Calculated properties

Within r²SCAN, Si: the Si(001) surface with 1 Cl and 2 Ge added, structure 399624 is found to have an energy relative to the starting structure of -1.76 eV.
HfO2: the (−111) surface of monoclinic HfO2 with 4 H added and 1 O removed, structure 68fd56 was studied in PBEsol, where its energy relative to the starting structure equals -1.95 eV.